amorphous (In2O3)0.373(SnO2)0.418(Al2O3)0.119(ZnO)0.09 / r2SCAN with HSE06's shift (remark: a learned potential made the glass) / index of refraction at 633 nm 2.038
amorphous (ZnO)0.675(In2O3)0.325 / r2SCAN with HSE06's shift (remark: a learned potential made the glass) / index of refraction at 633 nm 2.170
amorphous Si52H41N7 (density 2.156 g/cm³) / r2SCAN with HSE06's shift (remark: a learned potential made the glass; this method failed a lab check: refractive index) / index of refraction at 633 nm 3.195
amorphous (In2O3)0.362(Ga2O3)0.213(ZnO)0.425 / r2SCAN with HSE06's shift (remark: a learned potential made the glass) / index of refraction at 633 nm 2.058
amorphous (SnO2)0.5(ZnO)0.389(In2O3)0.111 / r2SCAN with HSE06's shift (remark: a learned potential made the glass) / index of refraction at 633 nm 2.092
amorphous (ZnO)0.79(SnO2)0.21 / r2SCAN with HSE06's shift (remark: a learned potential made the glass) / index of refraction at 633 nm 2.078
amorphous Ga2O3 / r2SCAN with HSE06's shift (remark: a learned potential made the glass) / index of refraction at 633 nm 1.896
amorphous Si46B5N49 (at.%, density 2.811 g/cm³) / r2SCAN with HSE06's shift (remark: a learned potential made the glass; this method failed a lab check: refractive index) / index of refraction at 633 nm 2.480
amorphous (In2O3)0.463(Ga2O3)0.389(GeO2)0.148 / r2SCAN with HSE06's shift (remark: a learned potential made the glass) / index of refraction at 633 nm 2.005
amorphous (In2O3)0.267(SnO2)0.347(MgO)0.32(Ga2O3)0.067 / r2SCAN with HSE06's shift (remark: a learned potential made the glass) / index of refraction at 633 nm 2.014
amorphous C31H29Si25N15 at 2.686 g/cm³ / r2SCAN with HSE06's shift (remark: a learned potential made the glass; this method failed a lab check: refractive index) / index of refraction at 633 nm 2.359
amorphous (MgO)0.305(SnO2)0.282(ZnO)0.282(Al2O3)0.13 / r2SCAN with HSE06's shift (remark: a learned potential made the glass) / index of refraction at 633 nm 1.873
amorphous (SnO2)0.493(Al2O3)0.2(Ga2O3)0.133(ZnO)0.173 / r2SCAN with HSE06's shift (remark: a learned potential made the glass) / index of refraction at 633 nm 1.924
amorphous Ga64In36 oxide / r2SCAN with HSE06's shift (remark: a learned potential made the glass) / index of refraction at 633 nm 1.970
amorphous (Ga2O3)0.333(ZnO)0.667 / r2SCAN with HSE06's shift (remark: a learned potential made the glass) / index of refraction at 633 nm 1.938
amorphous Si93N7 (at.%, density 2.264 g/cm³) / r2SCAN with HSE06's shift (remark: a learned potential made the glass; this method failed a lab check: refractive index) / index of refraction at 633 nm 4.090